compound	space group	case	method	remark	isotropic ¹⁷⁷Hf hyperfine coupling a [MHz]	axial ¹⁷⁷Hf hyperfine coupling b (A∥ = a + 2b) [MHz]
monoclinic hafnia	#14	W_Hf–Mg_Hf complex, charge -2, spin 1, about C1 symmetry, nucleus: Hf with 7 O at 2.04 to 2.24 Å, 3.42 Å from the atom with the most spin	DD-PBE0 on HSE06 geometries	hardly checked against measurements for such a metal; the isotropic part lacks core polarization	5.35	0.17